Simulation summary

Calculations on conduction-band electrons in antiperovskite Mg₃AsN with HSE06 with spin–orbit coupling yield a Seebeck coefficient at 300 K and a carrier concentration of 1e+18 cm⁻³ of -490 μV K⁻¹, a Seebeck coefficient at 300 K and a carrier concentration of 1e+19 cm⁻³ of -295 μV K⁻¹, a Seebeck coefficient at 300 K and a carrier concentration of 1e+20 cm⁻³ of -127 μV K⁻¹ and a Seebeck coefficient at 300 K and a carrier concentration of 1e+21 cm⁻³ of -34 μV K⁻¹.